First-principles data

[CCSD(T)//PBE0-D3(BJ)] gas-phase reaction Al(tBu)3 + H2O → Al(tBu)2(OH) + isobutane (remark: not checked against measurements; the reactants first form a complex; the barrier from the reactants' complex may be much higher): single-step enthalpy of the transition state relative to separated reactants at 298 K = -15.7 kJ/mol
[ωB97M-V//ωB97X-D3(BJ)] the gas-phase reaction Al(CH3CH(CH3)O)(CH3)2 + SiCl(OSiH3)3 → Al(CH3)2Cl + Si(OSiH3)3(OCH(CH3)2), second reactant: a molecular model of a chloride; surface modeled: silica (remark: not checked against measurements): enthalpy barrier at 298 K with respect to the free reactants on the singlet potential energy surface = -37.0 kJ/mol
[ωB97M-V//ωB97X-D3(BJ)] gas-phase reaction SiF4 + HI → SiF3I + HF (remark: this method missed its lab check on activation energies): enthalpy barrier at 298 K with respect to the free reactants on the singlet potential energy surface = 174.7 kJ/mol
[ωB97M-V//PBE0-D3(BJ)] the gas-phase reaction InH2(OiPr) → InH2(OH) + propene (remark: not checked against measurements): ΔH‡ (298 K), one step = 251.1 kJ/mol, ΔG^‡ for one step at 298 K, 1 bar = 249 kJ/mol, ΔG^‡ for one step at 500 K, 1 bar = 248 kJ/mol, ΔG^‡ for one step at 700 K, 1 bar = 247 kJ/mol
[ωB97M-V//PBE0-D3(BJ)] the gas-phase reaction MoO2(acac)2 + H2 → MoO2H(acac) + Hacac, acac: acetylacetonato (remark: not checked against measurements): single-step enthalpy of the transition state relative to separated reactants at 298 K = 152.1 kJ/mol, GTS − ΣG(separated reactants) at 298 K and 1 bar, one step = 183 kJ/mol, GTS − ΣG(separated reactants) at 500 K and 1 bar, one step = 206 kJ/mol, GTS − ΣG(separated reactants) at 700 K and 1 bar, one step = 229 kJ/mol
[ωB97M-V//ωB97X-D3(BJ)] the gas-phase reaction Ru(chd)(CO)2 + cyclo[NHSiH2NHSiH2] → RuH(cyclo[NSiH2NHSiH2])(chd)(CO)2, second reactant: a molecular model of a silazane ring of two Si; surface modeled: silicon nitride; chd: 1,3-cyclohexadiene (remark: not checked against measurements; a structure keeps a stray imaginary mode): enthalpy barrier at 298 K with respect to the free reactants on the singlet potential energy surface = 62.5 kJ/mol
[ωB97M-V//PBE0-D3(BJ)] gas-phase reaction GaI3 + H2O → GaI2(OH) + HI (remark: not checked against measurements; the saddle lies below the separated products; the barrier from the reactants' complex may be much higher): single-step enthalpy of the transition state relative to separated reactants at 298 K = 55.4 kJ/mol, GTS − ΣG(separated reactants) at 298 K and 1 bar, one step = 94 kJ/mol, GTS − ΣG(separated reactants) at 500 K and 1 bar, one step = 122 kJ/mol, GTS − ΣG(separated reactants) at 700 K and 1 bar, one step = 149 kJ/mol
[CCSD(T)//ωB97X-D3(BJ)] addition WOCl4(g) + HCl(g) → W(OH)Cl5(g) (remark: not checked against measurements; its basis overbinds saddles with such heavy atoms, so the barrier is probably too low): enthalpy barrier at 298 K with respect to the free reactants on the singlet potential energy surface = 95.7 kJ/mol
[ωB97M(2)//PBE0-D3(BJ)] gas-phase reaction Hf(CH3O)(MeCp)2(CH3) → Hf(HCHO)(MeCp)2 + CH4 (remark: the same calculation in ωB97M-V missed its lab check on main-group barriers): enthalpy of activation at 298 K for a single step = 153.8 kJ/mol
[PBE0-D3(BJ)] gas-phase reaction TaCl5 + SiH4 → TaHCl4 + SiH3Cl (remark: not checked against measurements): single-step enthalpy of the transition state relative to separated reactants at 298 K = 66.2 kJ/mol, ΔS_act at 298 K, 1 bar (one step, reactants at infinite separation) = -135 J/(mol K)
[ωB97M-V//PBE0-D3(BJ)] gas-phase reaction Nb(OMe)5 → NbH(OMe)4 + HCHO (remark: not checked against measurements; the saddle lies below the separated products): ΔH‡ (298 K), one step = 192.0 kJ/mol, ΔG^‡ for one step at 298 K, 1 bar = 190 kJ/mol, ΔG^‡ for one step at 500 K, 1 bar = 190 kJ/mol, ΔG^‡ for one step at 700 K, 1 bar = 190 kJ/mol
[CCSD(T)//PBE0-D3(BJ)] the gas-phase reaction SbH2(NHtBu) → SbH2(NH2) + Me2C=CH2 (remark: not checked against measurements): ΔH‡ (298 K), one step = 274.2 kJ/mol
[ωB97M-V//ωB97X-D3(BJ)] gas-phase protolysis Ir(acac)(CO)2 + CH3OH → Ir(CH3O)(CO)2 + Hacac, Hacac: acetylacetone (enol), acac: acetylacetonate (remark: this method missed its lab check on activation energies; the saddle lies below the separated products): enthalpy barrier at 298 K with respect to the free reactants on the singlet potential energy surface = 69.3 kJ/mol
[rev-vdW-DF2//PBE0-D3(BJ)] gas-phase reaction Ni(CH2CHCH2)Cp → NiHCp + CH2CCH2 (remark: the same calculation in ωB97M-V missed its lab check on main-group barriers; the saddle lies below the separated products; a bond opens before this saddle, over an unknown barrier; the products need a change of spin): enthalpy of activation at 298 K for a single step = 123.4 kJ/mol
[r2SCAN-D4//PBE0-D3(BJ)] gas-phase reaction TiCp(OiPr)3 → TiCpH(OiPr)2 + Me2CO (remark: not checked against measurements): ΔH‡ (298 K), one step = 198.4 kJ/mol
[ωB97M-V//ωB97X-D3(BJ)] the gas-phase reaction MoOCl4 + cyclo[OSiH2OSiH2OSiH2] → MoO(OSiH2OSiH2OSiH2Cl)Cl3, second reactant: a molecular model of a siloxane ring of three Si; surface modeled: silica (remark: not checked against measurements): enthalpy barrier at 298 K with respect to the free reactants on the singlet potential energy surface = 61.2 kJ/mol
[r2SCAN-D4//ωB97X-D3(BJ)] gas-phase abstraction Ir(MeCp)(chd) + H → Ir(cyclo[C(CH2)CHCHCHCH])(chd) + H2, chd: 1,3-cyclohexadiene (remark: the same calculation in ωB97M-V missed its lab check on activation energies): enthalpy of activation at 298 K (doublet pathway, from separated reactants) = -2.3 kJ/mol
[PBE0-D3(BJ)] the gas-phase reaction Mg(OEt)2 + H2O → Mg(OH)(OEt) + EtOH (remark: not checked against measurements; the saddle lies below the separated products; the reactants first form a complex; the barrier from the reactants' complex may be much higher): single-step enthalpy of the transition state relative to separated reactants at 298 K = -87.8 kJ/mol, ΔS_act at 298 K, 1 bar (one step, reactants at infinite separation) = -148 J/(mol K)
[r2SCAN+rVV10//PBE0-D3(BJ)] gas-phase reaction Cu(dmap)2 → CuH(dmap) + CH3N(CH3)CH2C(CH3)O, dmap: 1-dimethylamino-2-propoxide (remark: the same calculation in ωB97M-V missed its lab check on main-group barriers; the saddle lies below the separated products): enthalpy of activation at 298 K for a single step = 133.4 kJ/mol
[r2SCAN-D4//PBE0-D3(BJ)] gas-phase reaction Ta(NEt2)5 + NH3 → Ta(NH2)(NEt2)4 + HNEt2 (remark: not checked against measurements; the barrier from the reactants' complex may be much higher): single-step enthalpy of the transition state relative to separated reactants at 298 K = 28.8 kJ/mol
[ωB97M-V//ωB97X-D3(BJ)] gas-phase abstraction Ru(CH2CHCHCH2)(PhEt) + OH → Ru(cyclo[C(CHCH3)CHCHCHCHCH])(CH2CHCHCH2) + H2O, PhEt: ethylbenzene (remark: this method missed its lab check on activation energies): enthalpy of activation at 298 K (doublet pathway, from separated reactants) = -54.4 kJ/mol
[PBE0-D3(BJ)] the gas-phase reaction As(nPr)3 → AsH(nPr)2 + propene (remark: not checked against measurements): ΔH‡ (298 K), one step = 258.4 kJ/mol, single-step entropy of the transition state relative to the reactants at 298 K and 1 bar = 9 J/(mol K)
[PBE0-D3(BJ)] the gas-phase reaction Co(iPr-amd)3 + H2O → Co(OH)(iPr-amd)2 + HiPr-amd, iPr-amd: N,N'-diisopropylacetamidinato (remark: not checked against measurements; the products need a change of spin; the barrier from the reactants' complex may be much higher): single-step enthalpy of the transition state relative to separated reactants at 298 K = 67.9 kJ/mol, ΔS_act at 298 K, 1 bar (one step, reactants at infinite separation) = -155 J/(mol K)
[r2SCAN-D4//ωB97X-D3(BJ)] vapor-phase conversion of RhCl(PF3)2 into Rh(SiH2Cl)Cl2(PF3)2 via SiH2Cl2 oxidative addition (remark: the same calculation in ωB97M-V missed its lab check on activation energies): enthalpy barrier at 298 K with respect to the free reactants on the singlet potential energy surface = -43.6 kJ/mol